Simulation summary

HISS run on an interstitial N2 molecule in amorphous In-Ga oxide (In:Ga = 2:1), at a site beside a void where it rests at charge 0 as an N2 molecule, with N bonded to no metal, and N bonded to no metal, Fermi level at the conduction band minimum, against N2 gas (remark: a learned potential made the glass; not checked against measurements; without dispersion; one site in one model) finished: formation energy (charge 0) = 1.03 eV
r2SCAN run on F on O's site in amorphous In-Ga-Zn oxide (In:Ga:Zn = 4:2:3), at an O site originally bonded to Ga at 1.85 Å, In at 2.09 Å, In at 2.14 Å, Fermi level at the conduction band minimum, against ½F2 and ½O2 (remark: a learned potential made the glass; not checked against measurements; one site in one model) finished: formation energy (charge +1) = -1.33 eV
rev-vdW-DF2 run on H(ads) on Ir(111) with an existing CH₃C coverage of 3.9 nm⁻², 1.03 nm² cell (remark: this method missed its lab check on clean surfaces) finished: formation energy (against H2(g)) = -0.46 eV, change in adsorption energy from the clean surface (positive if weaker) = 0.04 eV
HSE06 run on F on O's site in amorphous Ga-Zn oxide (Ga:Zn = 5:1), at an O site originally bonded to Ga at 1.85 Å, Ga at 1.85 Å, Ga at 1.89 Å, Fermi level at the conduction band minimum, against ½F2 and ½O2 (remark: a learned potential made the glass; not checked against measurements; one site in one model; the ion has left its site, so it's more like an interstitial near a neutral vacancy) finished: formation energy (charge -1) = 0.28 eV
DD-PBE0 run on N on O's site in amorphous InGaZnO4 of low density (5.53 g/cm³), at an O site originally bonded to Zn at 1.84 Å, Zn at 1.87 Å, In at 2.11 Å, Fermi level at the conduction band minimum, against ½N2 and ½O2 (remark: a learned potential made the glass; not checked against measurements, and a related check on crystals missed; one site in one model; may include the glass's own relaxation) finished: formation energy (charge +1) = 5.57 eV, formation energy (charge -1) = 3.27 eV
HSE06 run on interstitial O in amorphous In2O3, at a site where it rests at charge 0 as a peroxide ion, with O bonded to In at 2.16 Å, In at 2.22 Å, and O bonded to In at 2.11 Å, In at 2.33 Å, In at 2.53 Å, Fermi level at the conduction band minimum, against ½O2 (remark: a learned potential made the glass; not checked against measurements, and a related check on crystals missed; one site in one model) finished: formation energy (charge 0) = 0.83 eV, formation energy (charge -2) = 0.26 eV
optB88-vdW//rev-vdW-DF2 run on NH2 adsorbed on Mo(110) precovered with 8.0 O per nm², 1.12 nm² cell (remark: the same calculation in rev-vdW-DF2 missed its lab check on clean surfaces) finished: formation energy (against NH3(g) and H2(g)) = -1.03 eV, change in adsorption energy from the clean surface (positive if weaker) = 0.23 eV
RPBE//rev-vdW-DF2 run on CN* on Co/Si-terminated CoSi₂(110) (remark: the same calculation in rev-vdW-DF2 missed its lab check) finished: formation energy (against CH4(g), NH3(g) and H2(g)) = 2.98 eV
r2SCAN run on O-vacancy defect near the Hf₀.₅Zr₀.₅O₂(100) (orthorhombic)/SiO₂ (amorphous) interface, 1.8 Å into the orthorhombic Hf0.5Zr0.5O2 from interface 1, at a site bonded to 2 Hf + 1 Zr, Fermi level at the VBM of orthorhombic Hf0.5Zr0.5O2, against O2 molecules (remark: one site in one model; not checked against measurements) finished: formation energy (charge +1) = 3.34 eV, formation energy (charge 0) = 6.66 eV, formation energy (charge -1) = 11.09 eV, formation energy (charge -2) = 15.32 eV
r2SCAN run on interstitial H near the interface of nitrided SiO2 on 4H-SiC(11-20), 5.5 Å into the amorphous SiO2 from interface 1, bonded to 1 O at charge +1, bonded to 1 Si at charge -1, Fermi level at the VBM of 4H-SiC, against H2 molecules (remark: one site in one model; its depth differs with its charge; not checked against measurements) finished: formation energy (charge +1) = 0.18 eV, formation energy (charge -1) = 3.06 eV
rev-vdW-DF2 run on Al(CH₃)I/Al₃Ta(110) (Al-terminated) (remark: this method missed its lab check) finished: formation energy (against Al(s), CH4(g), HI(g) and H2(g)) = -1.46 eV
HSE06 run on interstitial O in non-crystalline In-Ga oxide of metal ratio In:Ga = 1:2, at a site where it rests at charge 0 as a peroxide ion, with O bonded to Ga at 1.88 Å, Ga at 2.12 Å, and O bonded to Ga at 2.00 Å, Ga at 2.01 Å, Fermi level at the conduction band minimum, against ½O2 (remark: a learned potential made the glass; not checked against measurements, and a related check on crystals missed; a single hole may be bound too weakly; one site in one model; includes a lasting rearrangement of the glass) finished: formation energy (charge -1) = -0.42 eV
r2SCAN+rVV10//rev-vdW-DF2 run on CH₃C(CH)OH on Ru(101̄1) (remark: the same calculation in rev-vdW-DF2 missed its lab check) finished: formation energy (against CH4(g), H2O(g) and H2(g)) = 1.95 eV
optB88-vdW//rev-vdW-DF2 run on COH* on Si-terminated t-MoSi₂(112) (remark: the same calculation in rev-vdW-DF2 missed its lab check) finished: formation energy (against CH4(g), H2O(g) and H2(g)) = 1.83 eV
rev-vdW-DF2 run on Al(hfac)I adsorbed on Al-terminated θ-CuAl2(001), hfac: hexafluoroacetylacetonate (remark: this method missed its lab check) finished: formation energy (against Al(s), HI(g), H2O(g), CH4(g), HF(g) and H2(g)) = 4.64 eV
rev-vdW-DF2 run on cyclo-C(CCH)CCHCHCH/IrAl(110) (Al/Ir termination) (remark: this method missed its lab check) finished: formation energy (against CH4(g) and H2(g)) = 8.24 eV
r2SCAN+rVV10//rev-vdW-DF2 run on RhF adsorbed on Rh(111) precovered with 9.9 AlF per nm², 1.01 nm² cell (remark: the same calculation in rev-vdW-DF2 missed its lab check on clean surfaces; the layer rearranges into a higher form than its reference, and a lower one may exist; an adsorbed state may be short-lived; the slab's lower magnetic state isn't used) finished: formation energy (against Rh(s), HF(g) and H2(g)) = 0.10 eV, change in adsorption energy from the clean surface (positive if weaker) = -0.92 eV
RPBE//rev-vdW-DF2 run on Al(N(CH₃)₂)F/NiAl(110) (Al/Ni termination) (remark: the same calculation in rev-vdW-DF2 missed its lab check) finished: formation energy (against Al(s), CH4(g), NH3(g), HF(g) and H2(g)) = -0.15 eV
r2SCAN run on F_O in amorphous In-Ga-Zn-O (In:Ga:Zn = 2:1:2), at an O site originally bonded to Ga at 1.90 Å, Zn at 2.05 Å, Zn at 2.05 Å, Zn at 2.05 Å, Fermi level at the conduction band minimum, against ½F2 and ½O2 (remark: a learned potential made the glass; not checked against measurements; one site in one model; in a larger cell the conduction band may take its electrons; includes a lasting rearrangement of the glass) finished: formation energy (charge -1) = 1.24 eV
optB88-vdW//rev-vdW-DF2 run on Mo(HBr)(NH)(ads) on β-Mo₂N(001) (Mo/N-term.) (remark: the same calculation in rev-vdW-DF2 missed its lab check) finished: formation energy (against Mo(s), HBr(g), NH3(g) and H2(g)) = 0.21 eV
r2SCAN run on N on O's site in amorphous In-Zn oxide (In:Zn = 1:5), at an O site originally bonded to Zn at 1.96 Å, Zn at 1.99 Å, Zn at 2.01 Å, Zn at 2.09 Å, Fermi level at the conduction band minimum, against ½N2 and ½O2 (remark: a learned potential made the glass; not checked against measurements, and a related check on crystals missed; one site in one model) finished: formation energy (charge +1) = 4.77 eV, formation energy (charge -1) = 4.12 eV
optB88-vdW//rev-vdW-DF2 run on chain-C6 adsorbed on Si-terminated NbSi2(10-12), chain-C6: a chain of bare carbon atoms (remark: the same calculation in rev-vdW-DF2 missed its lab check) finished: formation energy (against CH4(g) and H2(g)) = 8.75 eV
optB88-vdW//rev-vdW-DF2 run on CH2C(C)CH2 adsorbed on N-terminated ε-TaN(10-11) (remark: the same calculation in rev-vdW-DF2 missed its lab check) finished: formation energy (against CH4(g) and H2(g)) = 3.14 eV
r2SCAN+rVV10//rev-vdW-DF2 run on Sc(acac)2 adsorbed on Sc/Si-terminated ScSi(010) (axes c < a < b), acac: acetylacetonate (remark: the same calculation in rev-vdW-DF2 missed its lab check; the program warned about an electronic state) finished: formation energy (against Sc(s), CH4(g), H2O(g) and H2(g)) = 2.63 eV
r2SCAN run on amorphous Ga₂O₃ containing an F_i defect, at a site where it rests at charge -1 as a fluoride ion, with F bonded to Ga at 1.92 Å, Ga at 1.92 Å, Fermi level at the conduction band minimum, against ½F2 (remark: a learned potential made the glass; not checked against measurements; one site in one model) finished: formation energy (charge -1) = -3.60 eV
RPBE//rev-vdW-DF2 run on CNH₂* on Al/Rh-terminated RhAl(110) (remark: the same calculation in rev-vdW-DF2 missed its lab check) finished: formation energy (against CH4(g), NH3(g) and H2(g)) = 2.06 eV
r2SCAN run on Cl_O in amorphous In-Ga-Zn-O (In:Ga:Zn = 1:1:2), at an O site originally bonded to Zn at 1.94 Å, Zn at 2.00 Å, In at 2.12 Å, Ga at 2.14 Å, Fermi level at the conduction band minimum, against ½Cl2 and ½O2 (remark: a learned potential made the glass; not checked against measurements; one site in one model) finished: formation energy (charge +1) = 1.74 eV
r2SCAN+rVV10//rev-vdW-DF2 run on Al(CH₃)₃Br* on Al/Sc-terminated Al₃Sc(111) (remark: the same calculation in rev-vdW-DF2 missed its lab check; an adsorbate has partly split) finished: formation energy (against Al(s), HBr(g), CH4(g) and H2(g)) = -0.46 eV
HISS run on H_i near the a-HfO₂/a-InGaZnO₄ interface, 5.4 Å into the amorphous InGaZnO4 from interface 2, bonded to 1 O at charge +1, bonded to 1 O at charge -1, Fermi level at the VBM of amorphous InGaZnO4, against H2 molecules (remark: one site in one model; its depth differs with its charge; not checked against measurements) finished: formation energy (charge +1) = -4.13 eV
RPBE//rev-vdW-DF2 run on SiHI adsorbate on the Si termination of TiSi(210) (axis convention b < c < a) (remark: the same calculation in rev-vdW-DF2 missed its lab check) finished: formation energy (against SiH4(g), HI(g) and H2(g)) = -0.98 eV
HSE06 run on interstitial O in a non-crystalline In-Ga-Zn mixed oxide (In:Ga:Zn = 3:1:1 by moles of metal), at a site where it rests at charge 0 as a peroxide ion, with O bonded to Ga at 1.97 Å, In at 2.19 Å, and O bonded to Zn at 2.01 Å, In at 2.20 Å, Fermi level at the conduction band minimum, against ½O2 (remark: a learned potential made the glass; not checked against measurements, and a related check on crystals missed; one site in one model) finished: formation energy (charge 0) = 0.89 eV, formation energy (charge -2) = 0.14 eV
RPBE//rev-vdW-DF2 run on CH₃N(CH₂)CCH₂/NiSi₂(111) (Si-terminated) (remark: the same calculation in rev-vdW-DF2 missed its lab check) finished: formation energy (against CH4(g), NH3(g) and H2(g)) = 5.69 eV